Simulation summary

TiVSi4 in P6_422 by DFT (r2SCAN) → shear modulus 149 GPa, Young's modulus 345 GPa
Ti5Si2C3 in R-3m by DFT (r2SCAN) → shear modulus 142 GPa, Young's modulus 339 GPa
BaCu2O3 in I41/amd by DFT (r2SCAN) → shear modulus 24 GPa, Young's modulus 67 GPa
FeOsO4 in P2/c by r2SCAN+U → shear modulus 99 GPa, Young's modulus 257 GPa
NdMnN2 in Pmmn by DFT (r2SCAN) → shear modulus 111 GPa, Young's modulus 274 GPa
VSiO3 in R-3 by r2SCAN+U → shear modulus 141 GPa, Young's modulus 351 GPa
Ti4Cr2Ge5 in Ibam by DFT (r2SCAN) → shear modulus 93 GPa, Young's modulus 221 GPa
Ti11Co2NiC11 in P4/mmm by DFT (r2SCAN) → shear modulus 163 GPa, Young's modulus 399 GPa